Simulation summary

1. GaN (gallium nitride), interstitial platinum atom, charge +4, atom: Ga with 4 N at 1.82 to 2.19 Å, 1 Pt at 2.45 Å and 1 Ga at 2.61 Å, 2.5 Å from the defect: r2SCAN ΔSCF (remark: such values missed their lab check, which had only other elements) Ga 2p binding energy shift with respect to the pristine bulk 2.49 eV, Ga 2p BE shift due to initial-state effects, relative to the perfect lattice 2.66 eV, final-state term of the Ga 2p CLS (referenced to the defect-free bulk) -0.17 eV
2. a-In–Ga–Zn–O with cation ratio In:Ga:Zn = 4:1:1, In atom (neighbours O at 2.11, 2.14, 2.15, 2.27 and 2.35 Å; H at 1.93 Å; nearest metal In at 3.19 Å; 1.93 Å from the defect) at an O vacancy holding one H (charge +1; as H on metal; the missing O was bonded to 4 In; nearest metals In at 2.1 Å, In at 2.2 Å, In at 2.3 Å, In at 2.8 Å and In at 3.8 Å): r2SCAN (remark: such values missed their lab check, which had only other elements; a learned potential made the glass) ¹¹⁵In nuclear quadrupole coupling constant (C_Q) 240 MHz, η (EFG) 0.45
3. hydroxylated α-Al2O3(0001) with 15.3 bridging OH per nm², reaction O-H* + SiMe2(OMe)2 → O-SiMe2(OMe)* + MeOH (first ligand exchange), 1.37 nm² surface cell: transition-state theory on rev-vdW-DF2//r2SCAN+rVV10 (remark: r2SCAN+rVV10 missed its lab check on barriers; a higher saddle may lie on the way) decadic logarithm of the unimolecular rate constant (s⁻¹) for reaction of the adsorbed complex at 100 °C -2.1, decadic logarithm of the unimolecular rate constant (s⁻¹) for reaction of the adsorbed complex at 200 °C 1.1, decadic logarithm of the unimolecular rate constant (s⁻¹) for reaction of the adsorbed complex at 300 °C 3.1, decadic logarithm of the unimolecular rate constant (s⁻¹) for reaction of the adsorbed complex at 400 °C 4.6
4. cubic Y2O3 [Ia-3], Cu on Y's site, on the Y site with 6 O neighbours at a mean 2.28 Å, net spin 2 μB at charge 0 and 1 μB at charge -1, in a metastable form at charge -1: r2SCAN (remark: the host also self-traps holes; from an extrapolated curve; such barriers missed their lab check, and real ones can be far lower) classical barrier to hole trapping by the defect in charge state -1, from configuration-coordinate curves 0.06 eV
5. amorphous In-Ga-Zn oxide (In:Ga:Zn = 10:1:1), In atom (neighbours O at 2.04, 2.08, 2.18, 2.24, 2.27 and 2.53 Å; nearest metal In at 3.12 Å), defect-free, quenched sample 5: r2SCAN (remark: not checked against measurements; a learned potential made the glass) initial-state indium 1s core-electron binding energy minus its mean value in the film without defects -0.25 eV
6. a-TiSi2O6, one Xe atom, at one cell's bottleneck, in a ring of 4 Ti, 4 Si and 8 O atoms, centred 1.75 Å from the nearest atom of the undisturbed glass, closest contact Xe to O 2.91 Å: rev-vdW-DF2 on r2SCAN+rVV10 geometries (remark: not checked against measurements; a learned potential made the glass; bonds of the glass change) bottleneck energy of the easiest permeation path through the glass, relative to the permeant in vacuum 2.71 eV, diffusion activation energy ED (maximum along the most favourable pathway through the glass, measured from the most stable site) 2.85 eV
7. N diffusion along the coincidence interface of Mo(001) with TiN(001), 8:9 heterointerface supercell, azimuthal angle 45°, misfit strain of -0.7% and -0.7% accommodated in TiN: PBEsol (remark: the same calculation in r2SCAN missed its lab check; an idealized interface) diffusion activation energy along [010], including any defect formation 1.32 eV, diffusion activation energy along [-100], including any defect formation 1.32 eV, minimum activation energy over directions, referenced to bulk diffusion 0.52 eV, activation energy in the easiest direction minus the bulk value, plus the segregation energy -1.34 eV
8. hexagonal Co (cobalt) [P6_3/mmc], freestanding nanowire (growth direction [2-1-10], diameter 1.52 nm), periodic cell containing 43 atoms: PBEsol average change in bond distances from the unrelaxed bulk cut to the optimized geometry -0.8 %, maximum internuclear distance across the wire 14.3 Å
9. amorphous In-Ga-Zn oxide (In:Ga:Zn = 2:1:1), O atom (bonded to 3 In; to 4 In without the defect; 2.36 Å from the defect) at an O vacancy holding one H (charge +1; as H on metal; the missing O was bonded to 3 In; nearest metals In at 1.9 Å, In at 2.1 Å, In at 2.3 Å, In at 3.1 Å and Ga at 3.3 Å): LAK on r2SCAN geometries (remark: such values missed their lab check; a learned potential made the glass) ¹⁷O quadrupole coupling constant (C_Q) 5.18 MHz
10. the reaction CH3OH* → CH2OH* + H* on Mo(321) precovered with 1.8 acac per nm², 1.67 nm² cell, acac: acetylacetonate: r2SCAN+rVV10//rev-vdW-DF2 (remark: the same calculation in rev-vdW-DF2 missed its lab check on clean surfaces' barriers; the layer has a lower arrangement that the search missed; the clean surface's cell may differ in width) change in transition-state energy from the clean surface, with both energies relative to the gas 0.01 eV
11. (111)-oriented Si slab with one Si-H bond per top atom, to which 1.7 HF per nm² is then added, recoil ejection of Si from the surface, kick along the outward normal to the Si atom and not to its ligands, which has 1 Si-Si, 2 Si-F and 1 Si-H bonds to the surface or its ligands and lies 0.65 Å below the highest atom, 1.15 nm² cell at 0 K: r2SCAN molecular dynamics (remark: this method missed its lab check on differences between elements' cohesive energies; may be off, as the trajectory didn't conserve energy well; it passes close to another atom; from the kinematics of one elastic head-on hit from behind, so not a sputtering threshold) lowest helium ion kinetic energy that can impart the threshold recoil 11.6 eV, lowest neon ion kinetic energy that can impart the threshold recoil 5.22 eV, lowest argon ion kinetic energy that can impart the threshold recoil 5.24 eV, lowest krypton ion kinetic energy that can impart the threshold recoil 6.76 eV, lowest xenon ion kinetic energy that can impart the threshold recoil 8.75 eV, minimum incident electron energy to transfer the threshold recoil energy 61.4 keV
12. one Ti adatom at the triangular-microfaceted B step of the Pd(111) surface: transition-state theory on r2SCAN+rVV10 with PBEsol's prefactor (remark: this method missed its lab check on barriers; the adatom is metastable, as it's lower once it enters or rearranges the surface; the slab's magnetism may be an artefact) edge-diffusion jump rate per path along the base of the step at 25 °C 1.8e+07 s⁻¹, edge-diffusion jump rate per path along the base of the step at 100 °C 1.9e+08 s⁻¹, edge-diffusion jump rate per path along the base of the step at 250 °C 2.7e+09 s⁻¹, edge-diffusion jump rate per path along the base of the step at 400 °C 1.2e+10 s⁻¹
13. added oxygen atom in amorphous Ti42Si8N50, cell average, θ = 1/2 at the most stable site, in equilibrium with ideal-gas triplet O2: r2SCAN (remark: not checked against measurements; the glass itself settled at a site, which makes this unsure; a most stable site has a host atom moved to another place, and a lower one may have been missed; a learned potential made the glass) gas pressure at 25 °C as log₁₀(p/bar) -163.3, gas pressure at 100 °C as log₁₀(p/bar) -128.6, gas pressure at 400 °C as log₁₀(p/bar) -67.1
14. orthorhombic YSi (yttrium monosilicide) [Cmcm], randomly distributed substitutional Si on Y sites, 6.2 defects per 100 lattice sites, i.e. 12% of the Y sublattice, static lattice, directionally averaged: r2SCAN + Kubo-Greenwood on PBEsol geometries (remark: many defects may have changed form on relaxing) residual resistivity ρ0 148 μΩ-cm, residual resistivity per unit defect concentration 24 μΩ cm per % of sites
15. (2×2)-O_fcc/Pt(111) at θ_O = 0.25, C atom (in C5H5; bonded to H and 2 C; one of 2 alike) of the adsorbed product of the step RuCp2 → Ru(C5H5)* + C5H5*, surface concentration Γ = 0.94 nm⁻²: r2SCAN on r2SCAN+rVV10 geometries (remark: the program warned about the relaxation's electronic state; the product may have lower forms) C Bader charge (ground state) -0.04 e, QTAIM charge of C in the presence of the core hole, including the hole's charge -1.25 e, Bader electrons gained by the adsorbate upon core-hole creation (overestimates the charge transfer) 0.84
16. reaction Zr(C2H5)Cp2Cl* → Zr(C2H4)Cp2Cl* + H* on Al-terminated D023-ZrAl3(110): optB88-vdW//rev-vdW-DF2 (remark: this method puts whole depositions too far uphill) reaction energy at infinite separation of the adsorbed species -0.11 eV
17. cubic IrAl [Pm-3m], vacancy-mediated migration of chromium, replacing aluminum, with an aluminum-site vacancy as its partner: r2SCAN (remark: not checked against measurements; the ideal crystal is unstable in this method) Eb(solute–vacancy), with Eb > 0 for attraction -0.08 eV
18. reaction HfCl3(NSi2H6)(g) + e⁻ → HfCl2(NSi2H6)⁻(g) + Cl(g): CCSD(T)//ωB97X-D3(BJ) (remark: not checked against measurements) thermochemical threshold at 0 K 3.78 eV
19. Si0.5Ge0.5(100) fully covered by OH–Si–Ge–H dimers, with the adsorbates on alternating sides of the row, etch step (*GeH)(*Si)2Si(OH) + HF(g) + HF(g) → (*Si)2SiF(OH) + *GeH2 + HF(g) (HF breaking the Si-Ge dimer bond, with a second HF as the proton's relay), reacting Si initially bonded to O (1.66 Å), Si (2.35 Å), Si (2.36 Å) and Ge (2.47 Å), breaking the 2.47 Å bond, cell area 1.22 nm²: r2SCAN+rVV10 (remark: not checked against measurements; one random arrangement of the alloy) E(slab with both reactants co-adsorbed) − E(slab) − ΣE(isolated molecules) -1.46 eV, ΣE(isolated products) − ΣE(isolated reactants) -1.51 eV, E(separated products) − E(separated reactants) at the best site found -1.56 eV, reaction energy from separated reactants to adsorbed products -1.98 eV, desorption energy of the gas-phase product 0.48 eV
20. baddeleyite (zirconium dioxide), carbon–calcium complex (C_O–Ca_Zr), charge -1, spin 1/2, on the O site with 3 Zr at a mean 2.09 Å, about C1 symmetry, nucleus: Zr with 7 O at 2.05 to 2.27 Å, 3.13 Å from the atom with the most spin: PBEsol on HSE06 geometries (remark: the isotropic part is numerically unsure by about 3 MHz; the isotropic part lacks core polarization) ⁹¹Zr Fermi contact term A_iso -18.3 MHz
21. gaseous Ir(NH2NH)Cl2: PBE0-D3(BJ)//ωB97X-D3(BJ) (remark: strong spin-orbit coupling is left out) singlet–triplet splitting E(T) − E(S) 16.9 kJ mol⁻¹
22. β-Si3N4(0001) surface with 6.0 NH2 and 6.0 NH groups per nm², Ni atom (in C5H5Ni; bonded to 2 C, and to 3 N of the surface) of the adsorbed product of the step N-H* + NiCp2 → N-Ni(C5H5)* + CpH, surface concentration Γ = 0.67 nm⁻²: r2SCAN ΔSCF on r2SCAN+rVV10 geometries (remark: its lab check passed, but had no case like this; its calibration, in a metal, may not carry over; the product may have lower forms; less sure, as electrons probably drifted into a level that the hole pulls down; functionals disagree widely; less sure for a transition metal in a compound) Ni 2p3/2 core ionization energy (relative to the vacuum level of the surface with no adsorbate, calibrated using one experimental peak) 857.13 eV
23. bare, distorted (100) surface of cubic TaN, Ti atom (bonded to 4 O, and to N of the surface) of intact adsorbed Ti(OiPr)4, surface concentration Γ = 0.65 nm⁻²: PBEsol ΔSCF on r2SCAN+rVV10 geometries (remark: not checked against measurements; the thin slab distorts; the surface is metastable, as it has a lower form; the slab is probably too thin, so it may be 0.4 eV off; less sure for a transition metal in a compound) core-level Ti 2p3/2 binding-energy shift (relative to Ti bonded to 4 O in gaseous Ti(OiPr)4, after adding the adsorbate-free surface's work function) -3.62 eV
24. orthorhombic Si2N2O (disilicon dinitride oxide) [Cmc2_1], aluminum–vacancy complex (Al_Si–Va_O), charge -1, C1 symmetry, atom: the defect's Al, with 3 N as neighbours: r2SCAN Einstein frequency along the stiffest axis (all other atoms fixed) 484 1/cm, Einstein-oscillator wavenumber ν̃_E for one atom vibrating along its second-stiffest axis in an otherwise rigid lattice 459 1/cm, Einstein-oscillator wavenumber ν̃_E for one atom vibrating along its axis of smallest force constant in an otherwise rigid lattice 391 1/cm